Relaxed structures from a DFT study of the etch step Cl2(g) → Cl (on a further Ge) + Cl (on a further Ge), with the surface's Ge-Ge and Ge-Ge parted, and Ge-H formed (the first reaction of Cl2 near the Ge-Ge back bond of (*Ge)2GeCl2; once the site has reacted with 1 HCl) on Ge(111), with one H on each top Ge atom

They can include metastable forms, forms that only their symmetry keeps from distorting, and reference structures, such as a clean host or a free molecule. Many lattices were held, and may come from another functional. Learned potentials proposed many of the starting structures, and made any amorphous part.

A slab (4 Cl, 54 Ge and 18 H atoms), relaxed in r2SCAN+rVV10 with the first 27 atoms held:
76
Lattice="11.9997 0 0 -5.9999 10.3921 0 0 0 27.5" pbc="T T F"
H 0 0 6
H 4 0 6
H 8 0 6
H -2 3.464 6
H 2 3.464 6
H 6 3.464 6
H -4 6.928 6
H 0 6.928 6
H 4 6.928 6
Ge 0 0 7.541
Ge 4 0 7.541
Ge 8 0 7.541
Ge -2 3.464 7.541
Ge 2 3.464 7.541
Ge 6 3.464 7.541
Ge -4 6.928 7.541
Ge 0 6.928 7.541
Ge 4 6.928 7.541
Ge 0 2.309 8.358
Ge 4 2.309 8.358
Ge 8 2.309 8.358
Ge -2 5.773 8.358
Ge 2 5.773 8.358
Ge 6 5.773 8.358
Ge -4 9.237 8.358
Ge 0 9.237 8.358
Ge 4 9.237 8.358
Ge -3.945 9.267 10.74
Ge -0.009 2.308 10.784
Ge 4.025 2.348 10.815
Ge 7.99 2.305 10.797
Ge -2.009 5.765 10.795
Ge 1.999 5.767 10.822
Ge 6 5.784 10.803
Ge 0.04 9.226 10.819
Ge 4.013 9.229 10.8
Ge 2.011 1.17 11.541
Ge 6.074 8.123 11.508
Ge 6.001 1.145 11.643
Ge 9.993 1.149 11.602
Ge -0.01 4.612 11.624
Ge 7.988 4.61 11.622
Ge -1.989 8.082 11.578
Ge 4 4.658 11.716
Ge 2.041 8.055 11.708
Ge 1.945 1.084 13.943
Ge 6.079 8.124 13.908
Ge 9.961 1.123 14.04
Ge -2.096 8.077 14
Ge 5.96 1.115 14.093
Ge -0.033 4.56 14.074
Ge 7.96 4.586 14.067
H 4.733 7.358 14.06
Ge 3.947 4.515 14.208
Ge 1.9 8.073 14.201
Ge -0.151 6.897 14.798
Ge 7.95 6.897 14.826
Ge -2.078 10.37 14.815
Ge 5.966 10.366 14.804
Ge 7.977 0.005 14.913
Ge 1.922 3.312 14.855
Ge 5.996 3.41 14.921
Ge 9.958 3.423 14.851
Ge 3.394 6.567 15.495
H -5.95 10.365 16.345
H 3.812 0.016 16.353
H 1.851 3.102 16.378
H 9.979 3.411 16.399
H -0.318 6.893 16.361
H 7.971 6.971 16.367
H 8.048 0.089 16.451
H 6.059 3.395 16.466
Cl 4.865 7.465 16.855
Cl 2.129 5.797 17.144
Cl -0.153 8.643 17.453
Cl -0.081 10.364 18.571

A slab (4 Cl, 54 Ge and 18 H atoms), relaxed in r2SCAN+rVV10 with the first 27 atoms held:
76
Lattice="11.9997 0 0 -5.9999 10.3921 0 0 0 27.5" pbc="T T F"
H 0 0 6
H 4 0 6
H 8 0 6
H -2 3.464 6
H 2 3.464 6
H 6 3.464 6
H -4 6.928 6
H 0 6.928 6
H 4 6.928 6
Ge 0 0 7.541
Ge 4 0 7.541
Ge 8 0 7.541
Ge -2 3.464 7.541
Ge 2 3.464 7.541
Ge 6 3.464 7.541
Ge -4 6.928 7.541
Ge 0 6.928 7.541
Ge 4 6.928 7.541
Ge 0 2.309 8.358
Ge 4 2.309 8.358
Ge 8 2.309 8.358
Ge -2 5.773 8.358
Ge 2 5.773 8.358
Ge 6 5.773 8.358
Ge -4 9.237 8.358
Ge 0 9.237 8.358
Ge 4 9.237 8.358
Ge -3.955 9.26 10.734
Ge 7.876 2.236 10.802
Ge -0.015 2.278 10.792
Ge 4.129 2.272 10.82
Ge -2.029 5.761 10.795
Ge 2.017 5.774 10.822
Ge 6 5.773 10.799
Ge 4.008 9.229 10.797
Ge 0.032 9.366 10.827
Ge 2.049 1.175 11.503
Ge -1.952 8.1 11.505
Ge 6.067 8.111 11.497
Ge 9.943 1.158 11.575
Ge -0.004 4.618 11.586
Ge 7.983 4.558 11.579
Ge 4.002 4.607 11.66
Ge 1.995 8.081 11.655
Ge 6.001 1.154 12.041
Ge 1.951 1.05 13.898
Ge -2.199 8.131 13.905
Ge 6.077 8.108 13.895
Ge 9.945 1.104 14.012
Ge -0.015 4.269 14.011
Ge 7.951 4.561 14.016
H 4.736 7.334 14.044
Ge 3.967 4.491 14.141
Ge 2.018 8.131 14.157
H -0.055 5.743 14.84
Ge 7.941 6.861 14.811
Ge 5.96 10.358 14.779
Ge 2.006 3.238 14.87
Ge 9.905 3.377 14.865
Ge -0.169 7.425 14.935
Ge -2.205 10.317 14.989
Ge 6.001 3.549 15.088
Ge 2.108 10.358 15.122
Ge 5.936 1.11 15.297
Ge 3.386 6.513 15.448
H -3.998 6.956 16.347
H -5.95 10.363 16.319
H 1.908 3.015 16.386
H 9.975 3.387 16.408
H -2.704 10.045 16.426
H 6.048 4.071 16.543
H 2.577 10.145 16.579
Cl 4.839 7.391 16.833
Cl 2.069 5.736 17.035
Cl -0.547 7.743 17.044
Cl 5.85 1.112 17.551

A slab (4 Cl, 54 Ge and 18 H atoms), relaxed in r2SCAN+rVV10 with the first 27 atoms held:
76
Lattice="11.9997 0 0 -5.9999 10.3921 0 0 0 27.5" pbc="T T F"
H 0 0 6
H 4 0 6
H 8 0 6
H -2 3.464 6
H 2 3.464 6
H 6 3.464 6
H -4 6.928 6
H 0 6.928 6
H 4 6.928 6
Ge 0 0 7.541
Ge 4 0 7.541
Ge 8 0 7.541
Ge -2 3.464 7.541
Ge 2 3.464 7.541
Ge 6 3.464 7.541
Ge -4 6.928 7.541
Ge 0 6.928 7.541
Ge 4 6.928 7.541
Ge 0 2.309 8.358
Ge 4 2.309 8.358
Ge 8 2.309 8.358
Ge -2 5.773 8.358
Ge 2 5.773 8.358
Ge 6 5.773 8.358
Ge -4 9.237 8.358
Ge 0 9.237 8.358
Ge 4 9.237 8.358
Ge -3.942 9.27 10.741
Ge -0.01 2.31 10.793
Ge 4.014 2.35 10.816
Ge 7.994 2.302 10.794
Ge -2 5.764 10.789
Ge 1.994 5.764 10.823
Ge 5.998 5.782 10.801
Ge 0.041 9.224 10.815
Ge 4.008 9.23 10.802
Ge 6.073 8.122 11.499
Ge 5.997 1.147 11.622
Ge 9.992 1.145 11.617
Ge 2.009 1.166 11.566
Ge -0.011 4.61 11.64
Ge 7.996 4.613 11.601
Ge -1.986 8.081 11.569
Ge 3.997 4.66 11.72
Ge 2.038 8.05 11.708
Ge 6.083 8.12 13.9
Ge 1.948 1.084 13.98
Ge 7.968 4.588 14.037
Ge -2.085 8.074 13.985
Ge 5.957 1.121 14.063
Ge 9.957 1.125 14.061
Ge -0.043 4.593 14.087
H 4.736 7.345 14.05
Ge 3.943 4.497 14.216
Ge 1.882 8.069 14.197
Ge 7.958 6.894 14.808
Ge -2.058 10.359 14.82
Ge 5.96 10.355 14.813
Ge 7.957 0.003 14.903
Ge 1.901 3.323 14.862
Ge 6.015 3.412 14.893
Ge 9.955 3.431 14.852
Ge -0.164 6.914 14.859
Ge 3.418 6.58 15.467
H 7.975 6.959 16.349
H 7.966 0.066 16.449
H 1.826 3.133 16.386
H 6.138 3.386 16.429
H 9.942 3.434 16.4
H -0.337 6.973 16.389
H -5.962 10.334 16.354
H -2.081 10.348 16.368
Cl 4.89 7.434 16.853
Cl 2.117 5.856 17.159
Cl 3.905 3.839 18.262
Cl 5.095 2.347 18.917

A slab (4 Cl, 54 Ge and 18 H atoms), relaxed in r2SCAN+rVV10 with the first 27 atoms held:
76
Lattice="11.9997 0 0 -5.9999 10.3921 0 0 0 27.5" pbc="T T F"
H 0 0 6
H 4 0 6
H 8 0 6
H -2 3.464 6
H 2 3.464 6
H 6 3.464 6
H -4 6.928 6
H 0 6.928 6
H 4 6.928 6
Ge 0 0 7.541
Ge 4 0 7.541
Ge 8 0 7.541
Ge -2 3.464 7.541
Ge 2 3.464 7.541
Ge 6 3.464 7.541
Ge -4 6.928 7.541
Ge 0 6.928 7.541
Ge 4 6.928 7.541
Ge 0 2.309 8.358
Ge 4 2.309 8.358
Ge 8 2.309 8.358
Ge -2 5.773 8.358
Ge 2 5.773 8.358
Ge 6 5.773 8.358
Ge -4 9.237 8.358
Ge 0 9.237 8.358
Ge 4 9.237 8.358
Ge -3.943 9.273 10.739
Ge -0.012 2.312 10.793
Ge 7.995 2.307 10.795
Ge 4.015 2.355 10.814
Ge -2.006 5.757 10.795
Ge 1.992 5.764 10.823
Ge 6.004 5.782 10.803
Ge 0.04 9.222 10.809
Ge 4.009 9.231 10.801
Ge 6.074 8.123 11.497
Ge 5.998 1.145 11.604
Ge 9.991 1.147 11.617
Ge 2.01 1.171 11.558
Ge -0.011 4.609 11.648
Ge 7.991 4.61 11.632
Ge -1.987 8.077 11.56
Ge 4 4.668 11.717
Ge 2.036 8.051 11.699
Ge 6.083 8.13 13.897
Ge 1.958 1.095 13.969
Ge 5.955 1.114 14.037
Ge -2.09 8.062 13.972
Ge 9.957 1.128 14.062
Ge -0.04 4.591 14.1
Ge 7.96 4.582 14.081
H 4.732 7.371 14.059
Ge 3.952 4.52 14.212
Ge 1.871 8.073 14.182
Ge 7.952 6.902 14.816
Ge -2.055 10.35 14.799
Ge 5.971 10.371 14.801
Ge 7.953 0.003 14.893
Ge 1.919 3.331 14.863
Ge 5.993 3.387 14.9
Ge 9.96 3.429 14.87
Ge -0.167 6.916 14.857
Ge 3.386 6.592 15.476
H -2.072 10.34 16.347
H -5.939 10.36 16.342
H 7.948 0.066 16.439
H 1.882 3.13 16.391
H 6.043 3.282 16.437
H 9.959 3.42 16.418
H -4.017 7.009 16.353
H -0.331 6.984 16.387
Cl 4.798 7.622 16.847
Cl 2.152 5.84 17.159
Cl 6.255 5.491 18.243
Cl 7.432 4.037 18.98

A slab (4 Cl, 54 Ge and 18 H atoms), relaxed in r2SCAN+rVV10 with the first 27 atoms held:
76
Lattice="11.9997 0 0 -5.9999 10.3921 0 0 0 27.5" pbc="T T F"
H 0 0 6
H 4 0 6
H 8 0 6
H -2 3.464 6
H 2 3.464 6
H 6 3.464 6
H -4 6.928 6
H 0 6.928 6
H 4 6.928 6
Ge 0 0 7.541
Ge 4 0 7.541
Ge 8 0 7.541
Ge -2 3.464 7.541
Ge 2 3.464 7.541
Ge 6 3.464 7.541
Ge -4 6.928 7.541
Ge 0 6.928 7.541
Ge 4 6.928 7.541
Ge 0 2.309 8.358
Ge 4 2.309 8.358
Ge 8 2.309 8.358
Ge -2 5.773 8.358
Ge 2 5.773 8.358
Ge 6 5.773 8.358
Ge -4 9.237 8.358
Ge 0 9.237 8.358
Ge 4 9.237 8.358
Ge -3.941 9.269 10.74
Ge -0.005 2.311 10.785
Ge 7.99 2.305 10.796
Ge 4.013 2.352 10.816
Ge -2.002 5.762 10.793
Ge 1.995 5.768 10.823
Ge 6.002 5.784 10.802
Ge 0.041 9.223 10.818
Ge 4.008 9.226 10.802
Ge 6.076 8.123 11.504
Ge 5.994 1.148 11.626
Ge 9.997 1.149 11.595
Ge 2.01 1.165 11.562
Ge -0.008 4.607 11.635
Ge 7.992 4.611 11.618
Ge -1.986 8.079 11.568
Ge 3.998 4.664 11.715
Ge 2.038 8.051 11.718
Ge 6.081 8.112 13.906
Ge 1.951 1.082 13.973
Ge 9.984 1.138 14.035
Ge -2.081 8.066 13.981
Ge 5.938 1.125 14.075
Ge -0.036 4.587 14.077
Ge 7.961 4.584 14.063
H 4.736 7.345 14.056
Ge 3.937 4.518 14.208
Ge 1.886 8.059 14.214
Ge 7.972 0.014 14.843
Ge 7.963 6.896 14.818
Ge -2.071 10.347 14.829
Ge 5.967 10.351 14.805
Ge 1.911 3.321 14.858
Ge 5.991 3.415 14.911
Ge 9.963 3.434 14.851
Ge -0.165 6.9 14.853
Ge 3.396 6.571 15.509
H -5.963 10.345 16.346
H 8.043 0.136 16.405
H 1.87 3.138 16.386
H 9.965 3.415 16.398
H -0.362 6.897 16.376
H -4.004 6.978 16.358
H -2.129 10.34 16.373
H 6.054 3.389 16.456
Cl 4.9 7.438 16.854
Cl 2.125 5.846 17.172
Cl 0.563 9.494 17.611
Cl -0.843 8.603 18.774

A slab (4 Cl, 54 Ge and 18 H atoms), relaxed in r2SCAN+rVV10 with the first 27 atoms held:
76
Lattice="11.9997 0 0 -5.9999 10.3921 0 0 0 27.5" pbc="T T F"
H 0 0 6
H 4 0 6
H 8 0 6
H -2 3.464 6
H 2 3.464 6
H 6 3.464 6
H -4 6.928 6
H 0 6.928 6
H 4 6.928 6
Ge 0 0 7.541
Ge 4 0 7.541
Ge 8 0 7.541
Ge -2 3.464 7.541
Ge 2 3.464 7.541
Ge 6 3.464 7.541
Ge -4 6.928 7.541
Ge 0 6.928 7.541
Ge 4 6.928 7.541
Ge 0 2.309 8.358
Ge 4 2.309 8.358
Ge 8 2.309 8.358
Ge -2 5.773 8.358
Ge 2 5.773 8.358
Ge 6 5.773 8.358
Ge -4 9.237 8.358
Ge 0 9.237 8.358
Ge 4 9.237 8.358
Ge -3.944 9.274 10.739
Ge -0.01 2.307 10.796
Ge 4.012 2.35 10.821
Ge 7.99 2.301 10.797
Ge -2.003 5.759 10.784
Ge 1.995 5.768 10.824
Ge 6 5.785 10.8
Ge 0.042 9.231 10.815
Ge 4.008 9.231 10.801
Ge -1.985 8.076 11.543
Ge 6.074 8.125 11.5
Ge 9.989 1.146 11.618
Ge 2.008 1.166 11.581
Ge 5.993 1.151 11.64
Ge -0.01 4.61 11.635
Ge 7.993 4.611 11.603
Ge 3.999 4.663 11.717
Ge 2.037 8.054 11.707
Ge -2.086 8.061 13.947
Ge 6.079 8.119 13.901
Ge 1.949 1.072 14.003
Ge 7.956 4.585 14.04
H 4.739 7.34 14.045
Ge 5.949 1.123 14.088
Ge 9.954 1.125 14.063
Ge -0.062 4.606 14.083
Ge 3.946 4.521 14.211
Ge 1.885 8.073 14.195
Ge 1.9 3.339 14.822
Ge 7.962 6.895 14.796
Ge -2.056 10.326 14.819
Ge 5.951 10.351 14.821
Ge 7.955 0.004 14.91
Ge 6.001 3.419 14.913
Ge 9.946 3.432 14.853
Ge -0.167 6.925 14.853
Ge 3.396 6.581 15.485
H -4.003 6.97 16.336
H 1.819 3.191 16.379
H 9.941 3.438 16.401
H -0.364 6.985 16.378
H -2.07 10.211 16.357
H 6.024 10.326 16.362
H 7.976 0.057 16.455
H 6.125 3.427 16.45
Cl 4.9 7.426 16.845
Cl 2.106 5.872 17.145
Cl 3.47 2.456 17.523
Cl 5.001 1.67 18.616
